Simulation summary

rev-vdW-DF2 run on AlCl2* on Cu(111) finished: net Bader charge on the adsorbate = 0.37 e, work function change on adsorption (one adsorbate per 0.9 nm²) = 0.51 eV, highest harmonic wavenumber of the adsorbate = 520 cm-1
r2SCAN+rVV10 run on aniline adsorbed on Si(110), with one H on each top Si atom, adsorbed as the whole molecule, 0.80 per square nanometre finished: net Bader charge on the adsorbate = 0.02 e, vacuum level shift on adsorption = 0.15 eV
r2SCAN+rVV10 run on Hf(NMe2)4 adsorbed on hydroxylated bixbyite In2O3(111), with 3.4 bridging OH per nm², adsorbed as the whole molecule, 0.56 per square nanometre (remark: at best metastable, as a reacted form is lower in r2SCAN+rVV10; a bond of the surface opens) finished: net Bader charge on the adsorbate = 0.16 e, vacuum level shift on adsorption = 0.20 eV
r2SCAN+rVV10 run on MeSH adsorbed on bare Ru(0001), adsorbed as the whole molecule, 0.99 per square nanometre (remark: at best metastable, as a reacted form is lower in r2SCAN+rVV10) finished: net Bader charge on the adsorbate = 0.01 e, work function change on adsorption = -1.05 eV
r2SCAN+rVV10 run on aniline adsorbed on α-cristobalite SiO2(101) with 4.9 Si-CH3 per nm², adsorbed as the whole molecule, 0.61 per square nanometre finished: net Bader charge on the adsorbate = 0.00 e, vacuum level shift on adsorption = 0.28 eV
r2SCAN+rVV10 run on HI adsorbed on bare α-Al2O3(0001), coverage 0.73 per nm², intact (remark: at best metastable, as a reacted form is lower in r2SCAN+rVV10) finished: net Bader charge on the adsorbate = 0.04 e, vacuum level shift on adsorption = -0.52 eV
rev-vdW-DF2 run on BH2 on the (110) surface of molybdenum precovered with 10.7 oxygen atoms per nm², slab cell with a surface area of 1.12 nm² (remark: the layer rearranges into a higher form than its reference, and a lower one may exist; the layer has a lower arrangement that the search missed) finished: net Bader charge on the adsorbate = -0.57 e, work function change on adsorption = 0.18 eV, highest harmonic wavenumber of the adsorbate = 2478 cm-1
rev-vdW-DF2 run on CCHCHCCCH2CH2CO adsorbed on Ir(211) finished: net Bader charge on the adsorbate = -0.88 e, work function change on adsorption (one adsorbate per 1.09 nm²) = -1.01 eV, highest harmonic wavenumber of the adsorbate = 3028 cm-1
r2SCAN+rVV10 run on Br adatom on clean NiAl(110), coverage of 1.08 × 10¹⁴ cm⁻² finished: net Bader charge on the adsorbate = -0.62 e, work function change on adsorption = -0.12 eV, magnitude of the adsorbate's Hirshfeld spin moment = 0.00 μB
rev-vdW-DF2 run on CF_ads on cobalt (0001) finished: net Bader charge on the adsorbate = -0.50 e, work function change on adsorption (one adsorbate per 0.85 nm²) = 0.13 eV, highest harmonic wavenumber of the adsorbate = 1119 cm-1
r2SCAN+rVV10 run on SiH(NMe2)3 adsorbed on bare monoclinic HfO2(-111), coverage 0.76 per nm², intact finished: net Bader charge on the adsorbate = 0.21 e, vacuum level shift on adsorption = -0.79 eV
r2SCAN+rVV10 run on CO2 adsorbed on bare monoclinic ZrO2(-111), coverage 0.75 per nm², intact finished: net Bader charge on the adsorbate = -0.19 e, vacuum level shift on adsorption = 0.37 eV